[GGA-PBEsol] Al3Ru (space group P42/mnm): median optical excitation energy = 2.711 eV
[DSH] InO4Ta (space group Pnc2), substitutional Hg impurity at the In site, 1/4 substitution: computed widest gap in the density of states around EF = 2.745 eV, computed energy gap between occupied and unoccupied states = 2.599 eV, M_tot per cell = 1 μB, max. atomic spin moment ms = 0.278 μB
[WC] L12 Rh3Ti: electronic DOS in a window of about ±0.4 eV centered on the Fermi energy = 0.909 states/eV per atom
[PET-OMAD-S (machine-learned potential)] N5Nb2Ti2Zr (space group I4mm), (110) slab, 6.5 Å slab: E_surf = 1.18 J/m^2
[vdW-DF2] Ba3MnNb2O9 (space group P-3m1), neutral Nb vacancy, vs. pure elements, 30 atoms/cell (remark: doubtful: it includes the strain energy of another functional's geometry): formation energy = 6.54 eV
[GGA-PBEsol] Si6V2W (space group C222): E_f = -0.54 eV/atom
[GGA-PBEsol] KNaH2 (space group P4/mmm): B0 = 19 GPa
[v2-sregTM] Ca5As4P4 (space group C2/m), neutral Ca vacancy (site 2 of 3), 26-atom cell (remark: doubtful): computed energy gap between occupied and unoccupied states = 0.100 eV
[r2SCAN-L] MgAgSb (space group I-4c2) (remark: doubtful: it includes the strain energy of another functional's geometry): E_f = -0.22 eV/atom
[GGA-PBEsol] ordered CaAlSi0.5Ge0.5O4F (space group C2): directional harmonic mean hole mass ⟨1/mh*⟩⁻¹ = 2.511 m_e, GH = 67.99 GPa, E_VRH = 172.3 GPa, frequency of the highest optical mode at Γ in the computed cell = 914.2 1/cm, mixing energy relative to CaAlSiO4F and CaAlGeO4F in the C2/c structure = 3.363 meV/atom, ν (Hill average) = 0.267
[HSE] HfMgSc2 (space group R-3m), (10-10) slab, 5.5 Å slab (remark: doubtful: it includes the strain energy of another functional's geometry): E_surf = 1.32 J/m^2
[LDA] AgFO (space group C2/m), (010) slab, 9.6 Å slab: computed smallest valence-to-conduction band gap at the same k-point = 0.389 eV
[r²SCAN] HfNbO8Ti2 (space group Pmm2): unit-cell edge length a = 3.896 Å, unit cell dimension b = 3.905 Å, c-axis lattice parameter = 9.829 Å
[HSE] AuMg4Pd3 (space group R-3m), neutral Mg vacancy (14-fold site), 32-atom supercell: electronic DOS in a window of about ±0.4 eV centered on the Fermi energy = 0.292 states/eV per atom
[PET-OMAD-S+D3(BJ) (machine-learned potential)] KScSeTe (space group R3m): volume = 26.6 Å^3/atom
[r²SCAN] CoIn2 (space group Fddd), (100) slab, 5.2 Å slab: work function Φ = 4.10 eV